Computed values

We ran optB88-vdW on SrPdNi4 (P-6m2) and found that its calculated Eg is 0.00 eV.